According to PBEsol, neutral interstitial aluminum in AlN (36-atom host supercell, Al-rich regime) has a formation energy of 9.7 eV.
According to PET-OMat-S (machine-learned potential), a neutral tin monovacancy (site 1 of 2) in Cu$_{5}$NiSn$_{2}$ [Pmm2] (32-atom cell, chemical potentials of the pure elements) has a formation energy of 1.8 eV.
At the MACE-MPA-0+D3(BJ) (machine-learned potential) level, a neutral lattice vacancy in trigonal Te (27-atom cell, chemical potentials of the pure elements) (remark: doubtful: it relaxed to a cell whose proportions differ from the given one's by over 8%) shows a formation energy of 0.5 eV. Measurements on Te (P3121) find a vacancy formation energy of 0.8 eV (single crystal, approximate, from quenched-in acceptor concentration attributed to vacancies, quenching).
According to PBE+D3, a neutral strontium monovacancy (next to 1 S and 5 Se) in ordered SrSe$_{0.5}$S$_{0.5}$ [P4/nmm] (32-atom cell, chemical potentials of the pure elements) (remark: doubtful: it includes the strain energy of another functional's geometry) has a formation energy of 6.8 eV.
According to r2SCAN, a neutral Te vacancy (next to 4 Mg) in Mg2ZnSTe2 [P3m1] (24-atom cell, from the pure elements) has a formation energy of 3.7 eV.
According to PBEsol, a neutral silicon monovacancy (site 1 of 9) in Si$_{3}$C [P3m1] (36-atom host supercell, C-rich regime) (remark: doubtful: it includes the strain energy of another functional's geometry) has a formation energy of 3.4 eV.
At the PET-OMAD-S (machine-learned potential) level, a neutral H interstitial in Nb [Im-3m] (32-atom cell, from the pure elements) shows a formation energy of -0.4 eV.
At the PBE level, neutral interstitial tantalum in GaTa$_{4}$Se$_{8}$ [F$\bar{4}$3m] (26-atom cell, chemical potentials of the pure elements) (remark: doubtful: it includes the strain energy of another functional's geometry) shows a formation energy of 2.6 eV.
According to r2SCAN, a neutral carbon interstitial in B2 MgTl [Pm$\bar{3}$m] (32-atom host supercell, Tl-rich regime) (remark: doubtful: it includes the strain energy of another functional's geometry) has a formation energy of 2.6 eV.
At the PBEsol level, neutral niobium on the aluminum site (next to 8 Al, 3 Nb and 1 Ta) in ordered Ta$_{0.5}$Nb$_{0.5}$Al$_{3}$ [C2/m] (24-atom cell, chemical potentials of the pure elements) shows a formation energy of 1.8 eV.
At the PBEsol level, a neutral cadmium monovacancy in MgCd$_{3}$Zn$_{4}$O$_{8}$ [P3m1] (32-atom cell, chemical potentials of the pure elements) shows a formation energy of 4.7 eV.
According to WC, a neutral niobium monovacancy (next to 2 C and 4 N) in Nb$_{4}$CN$_{3}$ [Fmm2] (24-atom cell, chemical potentials of the pure elements) (remark: doubtful: it includes the strain energy of another functional's geometry) has a formation energy of 4.4 eV.